Relaxed structures from a DFT study of these cases:
- As on Ga's site with added H near the interface of Al2O3 on As-terminated In0.5Ga0.5As(001)
- As on Ga's site near the interface of Al2O3 on As-terminated In0.5Ga0.5As(001)

They can include metastable forms and reference structures, such as a clean host or a free molecule. Learned potentials proposed many of the starting structures, and made any amorphous part.

A periodic cell (Al58As57Ga23H4In24O81), relaxed in r2SCAN:
247
Lattice="11.849 0 0 0 11.7451 0 -0.5169 -0.4714 31.2563" pbc="T T T"
As 0.924 0.751 0.218
As 7.945 2.085 0.242
As 4.139 4.72 0.207
As 8.111 7.75 0.253
As 10.648 4.851 0.4
H 5.248 5.742 0.399
As 0.671 6.519 0.498
As 3.463 9.368 0.636
As 9.593 9.711 0.642
In 11.798 2.77 1.565
In 5.783 8.732 1.564
Ga 2.641 11.484 1.605
In 5.715 2.95 1.693
Ga 8.518 0.018 1.752
Ga 2.62 5.731 1.904
Ga 8.999 5.953 1.858
In 11.683 8.625 1.891
As 4.093 1.321 3.017
As 10.078 1.403 3.112
As 7.38 4.432 3.113
As 4.175 7.206 3.188
As 7.244 10.19 3.211
As 1.408 4.136 3.296
As 1.384 10.151 3.305
As 10.125 7.298 3.516
In 5.644 -0.065 4.645
Ga 8.68 2.847 4.581
Ga 2.835 2.749 4.678
In 5.704 5.731 4.696
Ga 2.793 8.658 4.681
In 11.577 11.637 4.676
In 11.708 5.659 4.784
Ga 8.641 8.767 4.771
As 1.402 1.329 6.124
As 7.308 1.382 6.082
As 4.106 10.176 6.145
As 4.153 4.225 6.17
As 10.005 4.247 6.164
As 1.436 7.208 6.173
As 7.269 7.247 6.161
As 10.022 10.2 6.206
Ga 2.743 -0.115 7.616
Ga 8.65 -0.07 7.608
In 11.647 2.793 7.613
Ga 2.774 5.726 7.609
Ga 8.65 5.77 7.605
In 5.692 8.716 7.643
In 11.648 8.68 7.627
In 5.75 2.792 7.652
As 4.131 1.327 9.108
As 10.025 1.351 9.084
As 1.391 4.283 9.07
As 7.304 4.312 9.104
As 4.108 7.202 9.075
As 10.012 7.224 9.083
As 1.379 10.192 9.081
As 7.299 10.202 9.082
Ga 2.764 2.828 10.539
Ga 8.675 2.831 10.54
In 11.591 5.711 10.534
Ga 2.749 8.701 10.501
Ga 8.643 8.721 10.55
In 5.739 -0.111 10.618
In 11.623 -0.102 10.573
In 5.665 5.742 10.587
As 1.314 7.277 11.902
As 1.361 1.422 12.005
As 10.05 4.208 12.043
As 7.26 7.239 12.01
As 4.162 10.081 12.011
As 9.995 10.208 12.029
As 7.311 1.43 12.073
As 4.059 4.293 12.081
Ga 2.736 -0.141 13.305
Ga 8.614 5.698 13.384
Ga 2.583 5.837 13.408
In 11.547 8.644 13.433
Ga 8.719 0.002 13.54
In -0.125 2.898 13.632
In 5.696 2.867 13.595
In 5.738 8.666 13.629
As 1.344 10.202 14.725
As 9.924 7.126 14.835
As 4.186 1.098 14.888
As 4.004 7.132 14.945
As 1.454 4.419 15.04
As 7.323 4.352 15.048
As 7.454 10.209 14.958
As 10.19 1.365 15.166
Ga 2.722 8.827 16.206
In 11.497 5.742 16.374
Ga 8.734 8.587 16.401
As 2.686 2.205 16.491
Ga 8.716 2.891 16.497
In 5.658 11.323 16.508
In 5.585 5.705 16.558
In -0.143 11.344 16.56
As 0.691 7.901 17.466
As 6.575 7.961 17.459
As 4.517 3.341 17.728
H 8.471 0.302 17.765
As 7.33 1.302 17.788
As 10.61 9.374 17.946
As 2.187 0.153 17.972
As 3.886 10.071 18.003
As 10.008 4.487 18.222
H 1.105 7.625 18.899
Al 3.021 3.935 19.427
O 9.654 -0.26 19.732
O 1.425 4.644 19.73
Al -0.141 3.712 19.831
O 6.886 5.874 19.814
Al 6.926 7.85 19.828
O 0.073 1.907 19.894
Al 8.642 5.709 19.941
O 6.938 9.64 20.141
Al 1.641 0.999 20.174
Al 7.509 1.736 20.205
O 4.583 0.36 20.369
O 8.783 7.478 20.392
Al 10.45 1.033 20.484
O 9.186 2.32 20.51
O 3.85 5.154 20.508
Al 8.37 10.652 20.489
O 2.765 2.464 20.6
Al 4.533 1.991 20.733
O 6.137 2.804 20.692
Al 5.696 10.849 20.708
Al 5.496 5.761 20.866
O 7.2 0.164 20.999
Al 2.15 5.837 21.009
O 5.465 7.527 21.056
O 1.178 -0.099 21.411
O 2.657 7.507 21.401
O 11.194 3.82 21.568
O 8.777 4.952 21.581
O 0.408 6.372 21.581
Al 9.865 8.229 21.644
O -0.283 8.877 21.855
O 9.147 9.855 21.865
Al 9.369 3.317 22
Al 4.165 8.316 22.003
O 4.767 10.033 22.038
O 10.534 0.728 22.267
Al 6.205 3.338 22.448
O 6.262 5.138 22.396
Al 1.105 7.829 22.387
Al 0.663 10.373 22.421
O 4.431 2.683 22.472
O 2.028 4.767 22.475
O 7.82 2.551 22.627
Al 0.219 4.964 22.608
Al 2.752 3.222 22.792
Al 7.955 5.895 22.898
O 9.313 7.155 22.98
O 1.959 9.372 23.043
Al 9.743 10.833 23.213
Al 11.443 1.834 23.324
O 1.264 2.448 23.316
Al 4.808 10.977 23.595
O 5.911 0.749 23.736
O 10.127 2.989 23.661
O 4.132 7.712 23.711
O 11.408 10.703 23.841
O 8.493 0.02 24.01
Al 7.498 1.48 24.001
O 3.557 0.52 24.124
O 1.265 7.267 24.083
O 7.115 7.052 24.22
O 6.139 3.153 24.299
O -0.377 5.151 24.296
Al 4.668 1.939 24.44
O 8.34 4.847 24.366
O 6.153 10.015 24.381
O 9.064 9.431 24.52
O 3.257 3.302 24.622
Al 8.83 7.708 24.614
Al 2.61 8.546 24.564
Al 5.423 7.183 24.78
Al 9.982 4.283 24.886
O 3.783 9.964 24.855
O -0.005 1.381 25.002
Al 7.736 10.449 24.969
Al 6.71 4.627 25.098
Al 1.536 2.383 25.217
O 5.145 5.478 25.266
Al 0.844 6.051 25.316
Al -0.122 -0.3 25.409
Al 3.036 -0.301 25.676
O 7.914 1.661 25.8
Al 3.64 4.616 25.818
O 2.506 5.891 25.939
O 9.591 6.956 25.95
O 1.373 10.736 25.938
Al 5.339 9.846 26
O 0.995 3.69 26.234
O 2.477 1.302 26.285
O 4.962 1.972 26.26
O 5.35 8.086 26.313
O 2.255 8.426 26.319
O 9.882 3.447 26.439
O 10.331 0.032 26.487
Al 9.54 1.659 26.602
O 7.129 10.257 26.605
O 6.844 4.087 26.747
Al 6.578 2.324 26.765
O 0.319 6.692 26.891
O 4.434 11.113 26.88
Al 10.612 7.533 27.231
O 11.163 9.238 27.256
Al 1.157 9.544 27.34
Al 3.517 2.031 27.542
O 3.53 3.85 27.455
Al 2.163 6.969 27.475
Al 1.12 3.658 27.977
Al 5.226 7.612 28.048
Al 10.639 10.808 27.996
O 3.856 6.519 28.246
Al 9.71 3.704 28.297
Al 6.776 4.841 28.344
Al 7.705 10.014 28.27
O 9.394 1.929 28.37
O 6.915 2.013 28.428
O 6.61 6.576 28.418
O 8.421 8.461 28.371
O 0.479 11.117 28.374
O 1.865 2.128 28.613
Al 4.765 11.215 28.65
O 11.37 4.099 28.681
O 1.699 5.293 28.697
O 1.788 8.434 28.659
O 9.064 11.111 28.726
O 8.484 4.908 28.754
O 10.361 6.752 28.827
O 4.716 9.152 28.778
O 4.469 1.334 28.903
Al 3.639 4.887 28.982
O 6.559 11.165 29.022
Al 8.459 6.856 29.095
Al 8.016 0.803 29.217
O 5.443 4.093 29.214
O 2.986 11.034 29.178
Al 1.561 0.455 29.349
Al -0.073 5.726 29.357
Al 3.07 9.271 29.584
Al 5.687 2.351 29.705
H 9.509 9.442 30.472

A periodic cell (Al58As57Ga23H4In24O81), relaxed in r2SCAN:
247
Lattice="11.849 0 0 0 11.7451 0 -0.5169 -0.4714 31.2563" pbc="T T T"
As 0.94 0.776 0.236
As 7.934 2.079 0.211
As 4.158 4.752 0.223
H 5.268 5.785 0.347
As 8.133 7.783 0.259
As 10.728 4.954 0.414
As 0.752 6.618 0.499
As 9.622 9.747 0.628
As 3.495 9.417 0.651
In 0.001 2.836 1.547
In 5.825 8.782 1.557
Ga 2.688 11.544 1.605
Ga 8.549 0.065 1.739
In 5.76 3.014 1.69
Ga 2.672 5.801 1.918
Ga 9.047 6.026 1.868
In 11.73 8.708 1.891
As 4.146 1.383 3.018
As 10.117 1.472 3.089
As 7.436 4.493 3.109
As 4.229 7.274 3.198
As 7.283 10.249 3.207
As 1.452 4.202 3.296
As 1.438 10.224 3.317
As 10.18 7.375 3.518
In 5.704 0.008 4.649
Ga 8.739 2.917 4.578
In 11.631 -0.014 4.664
Ga 2.893 2.822 4.668
In 5.769 5.804 4.695
Ga 2.853 8.733 4.689
In 11.764 5.737 4.786
Ga 8.696 8.851 4.765
As 1.46 1.417 6.12
As 7.369 1.461 6.087
As 4.208 4.3 6.163
As 10.062 4.327 6.167
As 1.494 7.286 6.179
As 7.329 7.332 6.158
As 4.17 10.253 6.156
As 10.079 10.292 6.196
Ga 2.802 -0.025 7.608
Ga 8.726 0.024 7.611
In -0.119 2.898 7.613
In 5.811 2.881 7.648
Ga 2.839 5.802 7.608
Ga 8.71 5.865 7.599
In 11.711 8.783 7.615
In 5.768 8.802 7.655
As 4.177 1.429 9.103
As 10.123 1.446 9.081
As 1.453 4.39 9.099
As 7.36 4.415 9.096
As 4.174 7.277 9.072
As 10.079 7.327 9.071
As 1.442 10.29 9.079
As 7.38 10.298 9.09
Ga 8.776 2.955 10.499
Ga 2.807 8.778 10.478
In -0.125 0.016 10.594
In 5.79 -0.012 10.592
Ga 2.83 2.927 10.561
In 5.721 5.828 10.605
In 11.659 5.853 10.55
Ga 8.744 8.83 10.556
As 1.368 7.42 11.944
As 7.406 1.541 11.98
As 10.111 4.345 12.036
As 7.338 7.347 11.991
As 4.223 10.152 11.968
As 1.451 1.532 12.067
As 4.114 4.385 12.122
As 10.124 10.3 12.053
Ga 2.861 -0.068 13.308
Ga 2.587 5.923 13.433
Ga 8.695 5.851 13.392
Ga 8.795 0.131 13.452
In 5.852 2.961 13.542
In -0.082 3.046 13.645
In -0.15 8.824 13.569
In 5.804 8.764 13.588
As 4.495 1.057 14.764
As 4.034 7.265 14.905
As 9.972 7.297 14.888
As 7.518 10.343 14.869
As 1.523 10.405 14.906
As 7.36 4.535 15.045
As 10.155 1.508 15.07
As 1.379 4.626 15.116
As 3.057 2.529 16.118
Ga 2.884 8.919 16.336
Ga 8.859 8.916 16.327
Ga 8.75 3.053 16.454
In 5.491 5.775 16.515
In 11.469 5.932 16.493
In 5.861 11.491 16.494
In -0.109 -0.052 16.552
As 6.631 7.99 17.521
As 0.778 8.088 17.539
As 4.642 3.471 17.73
H 8.593 0.469 17.758
As 7.429 1.445 17.768
As 1.622 1.563 17.819
As 4.753 9.611 17.949
As 10.727 9.639 17.958
As 10.016 4.505 18.238
H 1.108 7.837 18.996
Al 2.885 3.777 19.335
Al -0.162 3.599 19.823
O 1.363 4.589 19.754
O 6.849 5.82 19.796
O 9.503 11.416 19.795
Al 6.888 7.761 19.924
Al 8.609 5.639 19.959
O -0.027 1.807 20.103
Al 1.614 0.973 20.186
Al 7.436 1.688 20.205
O 4.369 0.286 20.316
O 6.886 9.513 20.259
O 8.75 7.411 20.398
Al 10.348 0.931 20.55
O 9.119 2.247 20.531
O 3.791 5.03 20.475
Al 5.499 10.719 20.531
Al 8.234 10.594 20.587
O 2.723 2.43 20.744
O 6.046 2.729 20.701
Al 4.471 1.879 20.831
Al 5.428 5.644 20.835
O 6.998 0.104 20.891
Al 2.123 5.738 21.004
O 5.408 7.411 21.07
O 1.191 -0.267 21.298
O 2.617 7.418 21.394
O 11.114 3.796 21.555
O 8.704 4.887 21.588
O 0.362 6.315 21.573
Al 9.817 8.168 21.665
O -0.333 8.807 21.86
O 9.09 9.787 21.912
Al 9.321 3.264 21.999
Al 4.113 8.226 22.006
O 4.673 9.954 21.99
O 10.489 0.609 22.314
O 6.207 5.059 22.383
Al 1.064 7.747 22.387
Al 0.636 10.296 22.399
O 4.409 2.579 22.537
Al 6.161 3.266 22.466
O 1.968 4.69 22.485
O 7.767 2.463 22.616
Al 0.163 4.913 22.592
Al 2.686 3.122 22.718
Al 7.893 5.828 22.907
O 9.256 7.085 22.988
O 1.916 9.285 23.041
Al 11.389 1.76 23.338
O 1.215 2.341 23.296
Al 9.724 10.747 23.255
Al 4.764 10.89 23.559
O 10.072 2.913 23.653
O 4.084 7.633 23.715
O 5.87 0.662 23.753
O 11.404 10.626 23.854
O 8.442 -0.064 24.003
Al 7.452 1.403 24.006
O 3.51 0.437 24.102
O 1.223 7.182 24.086
O 7.068 6.973 24.231
O 6.117 3.076 24.316
O 11.421 5.08 24.285
O 6.104 9.911 24.35
Al 4.613 1.866 24.427
O 8.296 4.774 24.359
O 9.031 9.355 24.549
O 3.193 3.23 24.608
Al 8.787 7.631 24.629
Al 2.561 8.464 24.566
Al 5.372 7.106 24.784
O 3.738 9.888 24.844
Al 9.939 4.216 24.874
O -0.057 1.334 25.022
Al 7.677 10.365 24.951
Al 6.672 4.561 25.105
Al 1.506 2.333 25.197
O 5.103 5.399 25.262
Al 0.814 5.949 25.315
Al -0.143 -0.356 25.415
Al 3 -0.367 25.663
O 7.883 1.592 25.796
Al 3.592 4.538 25.802
O 2.481 5.833 25.94
O 9.548 6.871 25.96
Al 5.286 9.772 25.979
O 1.342 10.68 25.96
O 0.957 3.652 26.21
O 2.438 1.242 26.265
O 4.916 1.913 26.252
O 5.307 8.013 26.314
O 2.21 8.364 26.324
O 9.843 3.382 26.425
O 10.292 -0.044 26.477
Al 9.51 1.588 26.589
O 7.069 10.191 26.586
Al 6.538 2.264 26.743
O 6.818 4.028 26.752
O 0.288 6.612 26.882
O 4.398 11.05 26.862
Al 10.591 7.453 27.224
O 11.129 9.161 27.255
Al 1.121 9.481 27.349
O 3.484 3.787 27.448
Al 3.473 1.97 27.527
Al 2.121 6.904 27.473
Al 1.078 3.605 27.96
Al 10.588 10.729 27.982
Al 5.186 7.549 28.051
Al 9.668 3.644 28.268
O 3.814 6.459 28.251
Al 7.651 9.956 28.252
O 6.872 1.944 28.405
O 9.356 1.869 28.356
Al 6.741 4.778 28.351
O 6.571 6.513 28.44
O 8.371 8.407 28.362
O 0.418 11.05 28.392
O 1.816 2.068 28.587
Al 4.722 11.154 28.631
O 11.324 4.033 28.671
O 1.656 5.218 28.708
O 1.753 8.37 28.668
O 9.014 11.052 28.705
O 8.449 4.841 28.768
O 10.324 6.692 28.828
O 4.677 9.094 28.771
O 4.422 1.272 28.896
Al 3.592 4.827 28.975
O 6.514 11.11 29.013
Al 8.427 6.807 29.093
O 2.934 10.974 29.14
Al 7.979 0.747 29.195
O 5.401 4.022 29.202
Al 1.516 0.401 29.329
Al -0.133 5.648 29.394
Al 3.035 9.22 29.577
Al 5.652 2.283 29.682
H 9.537 9.461 30.455

A periodic cell (Al58As57Ga23H4In24O81, charge +2), relaxed in HSE06:
247
Lattice="11.849 0 0 0 11.7451 0 -0.5169 -0.4714 31.2563" pbc="T T T"
As 0.909 0.717 0.23
As 4.156 4.72 0.225
As 7.966 2.07 0.263
As 8.117 7.747 0.276
As 10.653 4.836 0.413
H 5.26 5.747 0.42
As 0.663 6.5 0.517
As 3.453 9.329 0.647
As 9.597 9.692 0.654
In 5.791 8.73 1.546
In 11.808 2.752 1.557
Ga 2.649 11.463 1.597
In 5.719 2.933 1.685
Ga 8.525 0 1.754
Ga 2.625 5.723 1.906
Ga 9.005 5.935 1.865
In 11.69 8.612 1.884
As 4.106 1.302 3.01
As 10.092 1.387 3.107
As 7.383 4.408 3.107
As 4.194 7.199 3.176
As 7.247 10.171 3.208
As 1.413 4.115 3.292
As 1.393 10.131 3.299
As 10.14 7.287 3.515
Ga 8.693 2.83 4.563
In 5.655 11.665 4.628
Ga 2.847 2.724 4.665
In 5.718 5.72 4.673
Ga 2.81 8.639 4.661
In 11.589 11.618 4.651
In 11.722 5.644 4.761
Ga 8.65 8.754 4.758
As 1.414 1.291 6.118
As 7.32 1.362 6.069
As 10.028 4.232 6.148
As 4.129 10.154 6.134
As 4.174 4.213 6.153
As 1.452 7.185 6.157
As 7.282 7.226 6.153
As 10.043 10.187 6.195
Ga 8.667 -0.082 7.581
In 5.769 2.781 7.617
In 11.671 2.774 7.57
Ga 2.8 5.708 7.581
Ga 8.678 5.756 7.575
In 5.719 8.707 7.619
In 11.668 8.66 7.586
Ga 2.758 11.586 7.6
As 1.407 4.264 9.041
As 4.147 1.31 9.07
As 10.055 1.339 9.061
As 7.332 4.295 9.081
As 4.136 7.193 9.063
As 10.045 7.213 9.064
As 1.402 10.126 9.087
As 7.329 10.184 9.072
In 11.639 -0.143 10.511
Ga 2.778 2.803 10.478
Ga 8.715 2.826 10.5
In 11.624 5.7 10.485
In 5.724 5.757 10.534
Ga 2.769 8.635 10.521
Ga 8.694 8.713 10.523
In 5.75 -0.119 10.555
As 1.369 1.391 11.952
As 7.346 1.403 12.011
As 4.145 4.237 12.004
As 10.082 4.229 12.024
As 1.349 7.156 11.968
As 7.312 7.237 11.996
As 4.184 10.091 11.981
As 10.071 10.167 12.03
Ga 2.731 -0.156 13.26
Ga 2.735 5.696 13.384
Ga 8.673 5.724 13.379
Ga 8.746 -0.022 13.453
In -0.21 2.752 13.538
In 5.826 2.908 13.512
In -0.199 8.637 13.454
In 5.765 8.677 13.545
As 4.18 1.238 14.766
As 1.415 10.218 14.772
As 9.993 7.138 14.863
As 4.008 7.156 14.858
As 7.4 10.287 14.885
As 7.353 4.424 15.046
As 10.087 1.365 15.126
As 1.347 4.271 15.072
Ga 2.864 8.862 16.23
As 2.784 2.544 16.306
Ga 8.793 8.791 16.291
In 5.671 -0.196 16.437
In 5.549 5.791 16.432
Ga 8.696 2.943 16.511
In -0.158 11.481 16.472
In 11.496 5.815 16.553
As 0.767 8.004 17.487
As 6.577 7.982 17.506
As 2.109 0.581 17.634
As 4.513 3.571 17.617
H 8.425 0.37 17.805
As 7.312 1.399 17.833
As 4.667 9.575 17.837
As 10.664 9.493 17.907
As 9.987 4.503 18.271
H 1.097 7.744 18.942
Al 3.023 3.954 19.426
O 9.629 -0.221 19.745
O 1.426 4.663 19.743
O 6.876 5.907 19.813
O 0.014 1.974 19.908
Al -0.151 3.76 19.887
Al 6.921 7.862 19.914
Al 1.574 1.061 20.008
Al 8.628 5.724 19.994
O 6.959 9.64 20.175
O 4.547 0.309 20.323
Al 7.461 1.771 20.299
O 2.796 2.425 20.402
O 8.776 7.498 20.392
Al 10.423 1.075 20.506
O 9.148 2.36 20.526
O 3.847 5.161 20.505
Al 8.362 10.687 20.519
O 6.022 2.778 20.717
Al 5.676 10.827 20.702
Al 4.454 1.898 20.833
Al 5.482 5.771 20.878
O 7.159 0.169 21
Al 2.15 5.843 21.034
O 5.462 7.535 21.084
O 1.149 -0.149 21.174
O 2.659 7.514 21.4
O 11.173 3.864 21.611
O 8.743 4.971 21.615
O 0.412 6.386 21.588
Al 9.851 8.247 21.663
O -0.295 8.886 21.819
O 9.153 9.878 21.872
Al 9.341 3.337 22.032
Al 4.15 8.327 22.031
O 4.764 10.036 22.054
O 10.551 0.792 22.273
Al 0.656 10.412 22.325
O 6.229 5.134 22.394
Al 1.099 7.861 22.373
O 4.329 2.679 22.499
Al 6.133 3.339 22.469
O 2.016 4.789 22.504
O 7.764 2.552 22.599
Al 0.205 5.006 22.647
Al 7.915 5.904 22.94
Al 2.734 3.301 22.982
O 9.278 7.173 22.985
O 1.946 9.411 23.001
Al 9.731 10.816 23.25
Al 11.417 1.887 23.362
O 1.252 2.475 23.381
Al 4.795 10.982 23.618
O 5.885 0.771 23.722
O 10.085 3.025 23.689
O 4.109 7.721 23.726
O 11.421 10.731 23.792
O 8.477 0.033 24.002
Al 7.474 1.49 24.003
O 1.239 7.315 24.072
O 3.548 0.519 24.159
O 7.089 7.075 24.22
O 6.1 3.159 24.302
O -0.389 5.178 24.331
O 8.299 4.859 24.396
O 6.141 10.046 24.406
Al 4.653 1.924 24.502
O 9.053 9.454 24.517
Al 8.808 7.728 24.623
Al 2.58 8.582 24.563
O 3.262 3.317 24.71
Al 5.398 7.189 24.8
Al 9.957 4.319 24.925
O 3.77 9.966 24.862
O -0.04 1.38 25.02
Al 7.725 10.473 24.987
Al 6.674 4.615 25.133
Al 1.493 2.355 25.297
O 5.123 5.487 25.292
Al 0.809 6.137 25.33
Al -0.137 -0.312 25.394
Al 3.028 -0.312 25.706
O 7.896 1.666 25.799
Al 3.618 4.641 25.89
O 9.589 6.976 25.942
O 1.356 10.728 25.928
O 2.454 5.889 25.952
Al 5.337 9.844 26.022
O 2.472 1.284 26.323
O 4.962 1.956 26.296
O 0.969 3.647 26.302
O 5.341 8.087 26.329
O 2.224 8.423 26.313
O 10.315 0.027 26.478
O 9.855 3.455 26.457
Al 9.529 1.663 26.606
O 7.131 10.244 26.616
Al 6.574 2.313 26.798
O 6.815 4.077 26.773
O 0.289 6.722 26.916
O 4.425 11.098 26.898
Al 10.57 7.553 27.263
O 11.146 9.249 27.266
Al 1.136 9.541 27.344
O 3.523 3.847 27.496
Al 2.137 6.975 27.493
Al 3.505 2.027 27.585
Al 1.107 3.644 28.031
Al 10.639 10.822 27.996
Al 5.209 7.604 28.064
O 3.837 6.507 28.245
Al 9.696 3.695 28.322
Al 7.713 9.996 28.279
O 9.388 1.918 28.371
Al 6.761 4.837 28.372
O 6.592 6.572 28.443
O 8.435 8.441 28.363
O 0.481 11.119 28.37
O 6.918 2.001 28.454
O 1.871 2.119 28.655
O 11.353 4.088 28.716
O 1.679 5.289 28.725
O 1.785 8.441 28.657
O 9.066 11.099 28.733
Al 4.766 11.202 28.668
O 8.468 4.901 28.77
O 10.343 6.741 28.845
O 4.709 9.142 28.795
O 4.475 1.321 28.926
Al 3.621 4.887 29.013
O 6.563 11.146 29.03
Al 8.447 6.847 29.116
Al 8.013 0.782 29.23
O 5.441 4.081 29.243
O 2.99 11.029 29.203
Al 1.56 0.439 29.369
Al -0.094 5.72 29.374
Al 3.064 9.266 29.594
Al 5.688 2.341 29.724
H 9.496 9.434 30.482

A periodic cell (Al58As57Ga23H4In24O81, charge +1, net moment 1 μB), relaxed in HSE06:
247
Lattice="11.849 0 0 0 11.7451 0 -0.5169 -0.4714 31.2563" pbc="T T T"
As 0.913 0.73 0.228
As 4.155 4.724 0.221
As 7.957 2.072 0.254
As 8.115 7.751 0.273
As 10.657 4.848 0.408
H 5.258 5.753 0.41
As 0.667 6.512 0.51
As 3.452 9.34 0.648
As 9.594 9.697 0.653
In 11.807 2.763 1.558
In 5.787 8.736 1.554
Ga 2.649 11.475 1.6
In 5.717 2.944 1.689
Ga 8.525 0.009 1.755
Ga 2.626 5.733 1.905
Ga 9.004 5.945 1.864
In 11.689 8.622 1.888
As 4.104 1.314 3.014
As 10.09 1.399 3.107
As 7.382 4.42 3.108
As 4.19 7.208 3.18
As 7.244 10.184 3.207
As 1.409 4.131 3.291
As 1.391 10.144 3.301
As 10.137 7.297 3.514
In 5.654 -0.068 4.637
Ga 8.691 2.842 4.572
Ga 2.842 2.742 4.669
In 5.715 5.731 4.682
Ga 2.805 8.653 4.671
In 11.588 11.633 4.661
In 11.718 5.658 4.771
Ga 8.648 8.767 4.762
As 1.409 1.317 6.12
As 7.315 1.378 6.076
As 4.124 10.171 6.14
As 4.166 4.226 6.157
As 10.022 4.247 6.155
As 1.444 7.203 6.165
As 7.276 7.244 6.154
As 10.037 10.202 6.196
Ga 8.665 -0.067 7.595
In 5.759 2.795 7.63
In 11.664 2.794 7.59
Ga 2.789 5.722 7.595
Ga 8.666 5.773 7.588
In 5.713 8.72 7.633
In 11.66 8.681 7.602
Ga 2.755 11.617 7.606
As 4.143 1.328 9.088
As 10.049 1.357 9.073
As 1.399 4.282 9.06
As 7.313 4.314 9.086
As 4.126 7.206 9.065
As 10.034 7.231 9.069
As 1.39 10.17 9.08
As 7.32 10.204 9.079
In 11.643 -0.105 10.543
Ga 2.774 2.821 10.512
Ga 8.695 2.843 10.511
In 11.608 5.723 10.508
Ga 2.759 8.677 10.504
Ga 8.682 8.733 10.539
In 5.75 -0.103 10.585
In 5.694 5.758 10.559
As 1.33 7.233 11.934
As 1.37 1.418 11.993
As 7.337 1.43 12.036
As 10.058 4.24 12.024
As 4.11 4.269 12.045
As 7.288 7.251 11.994
As 4.175 10.096 11.984
As 10.059 10.198 12.034
Ga 2.748 -0.145 13.291
Ga 8.642 5.734 13.382
Ga 2.651 5.763 13.384
Ga 8.759 0.013 13.484
In -0.221 8.666 13.47
In -0.186 2.843 13.575
In 5.777 2.896 13.555
In 5.749 8.679 13.567
As 4.2 1.182 14.824
As 1.409 10.231 14.789
As 3.994 7.158 14.874
As 9.944 7.17 14.853
As 7.409 10.284 14.884
As 1.33 4.409 15.032
As 10.144 1.38 15.147
As 7.332 4.422 15.055
Ga 8.762 8.783 16.302
Ga 2.845 8.865 16.255
In 5.691 -0.242 16.445
As 2.729 2.38 16.393
Ga 8.714 2.946 16.496
In 5.478 5.72 16.465
In 11.483 5.84 16.48
In -0.104 11.49 16.557
As 6.553 7.934 17.504
As 0.735 8.007 17.491
As 4.519 3.448 17.663
As 2.194 0.37 17.794
H 8.469 0.362 17.78
As 7.34 1.375 17.805
As 10.631 9.486 17.91
As 4.661 9.56 17.864
As 10.01 4.509 18.251
H 1.055 7.713 18.942
Al 3.027 3.915 19.438
O 9.628 -0.239 19.75
O 1.433 4.637 19.747
O 6.891 5.876 19.82
O 0.026 1.942 19.918
Al -0.144 3.732 19.872
Al 6.929 7.831 19.902
Al 8.645 5.698 19.984
Al 1.59 1.02 20.064
O 6.966 9.607 20.177
O 4.546 0.3 20.34
Al 7.473 1.737 20.251
O 8.784 7.473 20.397
Al 10.428 1.051 20.507
O 9.152 2.334 20.527
O 2.785 2.424 20.504
O 3.853 5.136 20.515
Al 8.362 10.661 20.515
O 6.058 2.758 20.72
Al 5.669 10.798 20.671
Al 4.479 1.897 20.822
Al 5.493 5.739 20.875
O 7.156 0.146 20.979
Al 2.157 5.819 21.03
O 5.471 7.503 21.086
O 1.138 -0.145 21.264
O 2.663 7.492 21.404
O 11.18 3.835 21.601
O 8.759 4.948 21.612
O 0.418 6.361 21.591
Al 9.852 8.229 21.663
O -0.293 8.861 21.839
O 9.155 9.861 21.875
Al 9.35 3.312 22.027
Al 4.161 8.3 22.024
O 4.767 10.011 22.044
O 10.53 0.757 22.283
O 6.246 5.111 22.399
Al 1.105 7.831 22.378
Al 0.654 10.379 22.362
O 4.372 2.652 22.51
Al 6.164 3.315 22.469
O 2.025 4.763 22.502
O 7.789 2.536 22.625
Al 0.215 4.973 22.638
Al 2.743 3.252 22.915
Al 7.93 5.881 22.931
O 9.281 7.154 22.987
O 1.947 9.38 23.017
Al 9.736 10.82 23.237
Al 11.428 1.854 23.35
O 1.257 2.448 23.359
Al 4.802 10.96 23.604
O 5.898 0.744 23.74
O 10.105 3 23.684
O 4.117 7.703 23.725
O 11.415 10.708 23.813
O 8.48 0.013 24.015
Al 7.482 1.472 24.014
O 3.554 0.5 24.146
O 1.251 7.283 24.077
O 7.095 7.041 24.231
O 6.116 3.14 24.31
O -0.382 5.155 24.323
O 8.317 4.839 24.392
O 6.142 10.011 24.396
Al 4.658 1.912 24.481
O 9.052 9.43 24.519
Al 8.811 7.706 24.623
Al 2.589 8.555 24.562
O 3.255 3.295 24.679
Al 5.403 7.17 24.798
Al 9.969 4.291 24.914
O 3.774 9.949 24.86
O -0.024 1.367 25.014
Al 7.724 10.445 24.978
Al 6.685 4.61 25.12
Al 1.511 2.351 25.269
O 5.125 5.467 25.283
Al 0.822 6.098 25.327
Al -0.13 -0.319 25.402
Al 3.032 -0.322 25.694
O 7.904 1.653 25.807
Al 3.619 4.615 25.864
O 9.59 6.962 25.948
O 1.363 10.719 25.935
O 2.47 5.876 25.952
Al 5.334 9.829 26.013
O 2.476 1.275 26.309
O 4.959 1.951 26.286
O 0.981 3.645 26.281
O 5.341 8.072 26.327
O 2.231 8.411 26.314
O 10.326 0.023 26.487
O 9.866 3.44 26.455
Al 9.532 1.651 26.612
O 7.126 10.234 26.61
Al 6.573 2.311 26.784
O 6.823 4.074 26.765
O 0.3 6.701 26.91
O 4.428 11.088 26.891
Al 10.586 7.536 27.253
O 11.151 9.235 27.266
Al 1.143 9.53 27.344
O 3.523 3.836 27.483
Al 2.146 6.962 27.487
Al 3.508 2.016 27.568
Al 1.113 3.637 28.013
Al 10.64 10.807 27.998
Al 5.212 7.595 28.063
O 3.84 6.501 28.249
Al 9.7 3.689 28.316
Al 7.708 9.994 28.273
O 9.388 1.914 28.376
O 6.916 1.996 28.442
Al 6.765 4.828 28.364
O 6.595 6.562 28.441
O 8.424 8.44 28.372
O 0.481 11.104 28.377
O 1.87 2.11 28.64
O 11.358 4.081 28.704
O 1.685 5.276 28.718
O 1.789 8.429 28.657
O 9.063 11.095 28.727
Al 4.765 11.196 28.659
O 8.471 4.894 28.767
O 10.347 6.735 28.838
O 4.712 9.134 28.792
O 4.473 1.314 28.917
Al 3.624 4.875 29.002
O 6.561 11.144 29.025
Al 8.449 6.842 29.113
Al 8.011 0.78 29.223
O 5.44 4.074 29.233
O 2.99 11.021 29.194
Al 1.561 0.434 29.363
Al -0.09 5.71 29.369
Al 3.067 9.259 29.592
Al 5.688 2.333 29.714
H 9.496 9.437 30.481
